Calculated properties

Calculations on CsInBiSb (space group #7) (temperature: 300, doping: 20) with r2SCAN's bands with HSE06's correction to the gap (without spin-orbit coupling) yield a theoretical band gap of the bands used, negative for an overlap of 0.99 eV.